Calculated properties

Task: estimate the DFT (r2SCAN) result for Ca28Al11 in #44.
Answer: cell volume per atom 32 Å³/atom

Q: What does r2SCAN+rVV10 give for C16H12N2O5Zn in #4?
A: The average QTAIM atomic volume of N is 13.9 Å³, the average QTAIM atomic volume of H is 5.5 Å³, the average QTAIM atomic volume of Zn is 9.5 Å³, the average QTAIM atomic volume of C is 10.0 Å³ and the average QTAIM atomic volume of O is 16.6 Å³.

Q: What does r2SCAN+U give for Ta2WO6 in P42/mnm?
A: The energy above the ground-state hull is 150 meV/atom and the ρ is 9.98 g/cc.

Q: What does hybrid DFT (HSE06) give for Li2MnI4 in #121?
A: The calculated E_g^dir is 4.50 eV and the bandgap calculated with spin–orbit coupling (SOC) is 4.27 eV.

Q: What does DFT (r2SCAN) give for B2SO6 in Ibam?
A: The electron DOS mass m_de is 0.72 m_e, the 300 K effective density of conduction-band states N_C is 1.5e+19 cm^-3, the energy distance from the lowest conduction band to the next is 0.63 eV, the hole mass is 2.7 m_e, the valence band DOS mass is 2.7 m_e and the effective density of states for holes at room temperature is 1.1e+20 cm^-3.

Q: What does DFT (r2SCAN) give for Cr3Fe3SiAs2 in P-62m?
A: The average QTAIM atomic volume of Cr is 11.0 Å³, the average QTAIM atomic volume of Fe is 11.8 Å³, the average QTAIM atomic volume of Si is 13.8 Å³ and the average QTAIM atomic volume of As is 18.5 Å³.

Q: What does DFT (r2SCAN) give for LiPb2PdO6 in #14?
A: The N(E_F) is 0.29 per eV per atom.

Task: estimate the r2SCAN+U result for Sr3ScV2O9 in #164.
Answer: ε_1 at 633 nm 5.5 and ε_2 at 633 nm 0.05